V2O2F3 [P-1, triclinic] by r²SCAN+U -> effective mass of holes in a direction inclined at 21° to [1−10] 2.3 mₑ, effective mass of holes in a direction inclined at 6° to [10−1] 4.3 mₑ, effective mass of holes in a direction inclined at 18° to [111] 11 mₑ
Sr2TeS [P63/mmc] by r²SCAN+rVV10 -> hole eff. mass (ab plane) 0.67 mₑ, hole eff. mass (c direction) 1.4 mₑ
Cr2MgO4 [Cmcm, orthorhombic] by r²SCAN+U -> a-axis hole mass mh,a 2.5 mₑ, hole eff. mass (c direction) 12 mₑ, hole effective mass along the b axis 39 mₑ
orthorhombic LuLaO3 by r²SCAN -> a-axis hole mass mh,a 1.4 mₑ, hole effective mass along the b axis 2.3 mₑ, hole eff. mass (c direction) 2.7 mₑ
BeHgO2 [I-42d, tetragonal] by r²SCAN -> hole eff. mass (ab plane) 1.5 mₑ, hole eff. mass (c direction) 12 mₑ
Y4Ba3O9 [R32, rhombohedral] by r²SCAN -> hole eff. mass (ab plane) 6.5 mₑ, hole eff. mass (c direction) 3.0 mₑ
MoTl2LiCl6 [R-3m, rhombohedral] by r²SCAN+U+rVV10 -> hole eff. mass (ab plane) 3.6 mₑ, hole eff. mass (c direction) 23 mₑ
GaDy3S6 [Cmc2_1, orthorhombic] by r²SCAN -> a-axis hole mass mh,a 0.39 mₑ, hole eff. mass (c direction) 0.85 mₑ, hole effective mass along the b axis 24 mₑ
K3H2I [P-3m1, trigonal] by r²SCAN+rVV10 -> hole eff. mass (ab plane) 3.9 mₑ, hole eff. mass (c direction) 4.3 mₑ
V2MgO4 [Cm, monoclinic] by r²SCAN+U -> a-axis hole mass mh,a 3.3 mₑ, hole effective mass along the b axis 6.7 mₑ
C6H13NO4 [P2/c, monoclinic] by r²SCAN+rVV10 -> hole effective mass along the b axis 1.6 mₑ, effective mass of holes in a direction inclined at 29° to [101] 8.1 mₑ
Sr2Cu2HfSe5 [C2/m] by r²SCAN -> hole effective mass along the b axis 0.37 mₑ, hole eff. mass (c direction) 1.1 mₑ, hole effective mass perpendicular to the bc plane 1.7 mₑ
CrPbSbO6 [P-31c, trigonal] by r²SCAN+U -> hole eff. mass (ab plane) 4.8 mₑ, hole eff. mass (c direction) 7.6 mₑ
C2H10N12O [P-1, triclinic] by r²SCAN+rVV10 -> hole eff. mass (2° from a) 3.7 mₑ, hole effective mass at 15 degrees from the direction perpendicular to the ab plane 8.9 mₑ
SnTl2TeO6 [P-31c, trigonal] by r²SCAN+rVV10 -> hole eff. mass (ab plane) 0.85 mₑ, hole eff. mass (c direction) 0.63 mₑ
RuHfInO6 [P4_2nm, tetragonal] by r²SCAN -> hole eff. mass (ab plane) 2.8 mₑ, hole eff. mass (c direction) 9.4 mₑ
K5Se3 [I4/m] by r²SCAN+rVV10 -> hole eff. mass (ab plane) 7.1 mₑ, hole eff. mass (c direction) 3.6 mₑ
BaMo2O16P4 [P2_1/c, monoclinic] by r²SCAN+U -> hole eff. mass (5° from a) 4.4 mₑ, hole effective mass at 5 degrees from the direction perpendicular to the ab plane 42 mₑ
FeCoBrCl4 [C2/m, monoclinic] by r²SCAN+U+rVV10 -> hole effective mass along the b axis 19 mₑ
V2O5 [Pnma] by r²SCAN+rVV10 -> a-axis hole mass mh,a 3.3 mₑ, hole effective mass along the b axis 4.3 mₑ, hole eff. mass (c direction) 7.7 mₑ
Ba2C4O4N4 [P-1, triclinic] by r²SCAN -> hole eff. mass (20° from a) 13 mₑ, hole effective mass at 20° from the normal to the ac plane 23 mₑ, hole effective mass mh* at 12° from [001] 26 mₑ
OsYCa2O6 [P2_1/c, monoclinic] by r²SCAN -> hole effective mass along the b axis 2.2 mₑ, hole eff. mass (3° from a) 3.0 mₑ, hole effective mass at 3 degrees from the direction perpendicular to the ab plane 19 mₑ
CuAg2LiBr4 [Pmn2_1, orthorhombic] by r²SCAN+rVV10 -> hole effective mass along the b axis 3.6 mₑ, hole eff. mass (c direction) 4.2 mₑ, a-axis hole mass mh,a 6.0 mₑ
GeF2 [P2_12_12_1, orthorhombic] by r²SCAN+rVV10 -> hole effective mass along the b axis 2.0 mₑ, hole eff. mass (c direction) 2.0 mₑ, a-axis hole mass mh,a 4.2 mₑ
InBiEu2O7 [Imma, orthorhombic] by r²SCAN -> hole effective mass along the b axis 1.5 mₑ, a-axis hole mass mh,a 5.5 mₑ, hole eff. mass (c direction) 12 mₑ
Np2LiRb2Se6 [C2/m, monoclinic] by r²SCAN+rVV10 -> hole effective mass along the b axis 2.1 mₑ, a-axis hole mass mh,a 5.1 mₑ
LiC5H3O4N2·H2O [P1, triclinic] by r²SCAN+rVV10 -> hole effective mass along the b axis 3.1 mₑ, effective mass of holes in a direction inclined at 25° to [10−1] 25 mₑ
Gd3La13O24 [P1, triclinic] by r²SCAN -> effective mass of holes in a direction inclined at 11° to [111] 4.6 mₑ, hole effective mass mh* at 14° from [001] 12 mₑ, effective mass of holes in a direction inclined at 12° to [1−10] 21 mₑ
NaLi2InCl6 [R3] by r²SCAN -> hole eff. mass (ab plane) 7.6 mₑ, hole eff. mass (c direction) 6.8 mₑ
Ac2GeBr2 [R-3m, rhombohedral] by r²SCAN+rVV10 -> hole eff. mass (ab plane) 0.74 mₑ, hole eff. mass (c direction) 37 mₑ
PdZn2O4 [P4_122, tetragonal] by r²SCAN -> hole eff. mass (ab plane) 9.5 mₑ, hole eff. mass (c direction) 3.3 mₑ
NbLa3O7 [Pnma, orthorhombic] by r²SCAN -> hole eff. mass (c direction) 1.4 mₑ, hole effective mass along the b axis 3.5 mₑ, a-axis hole mass mh,a 8.3 mₑ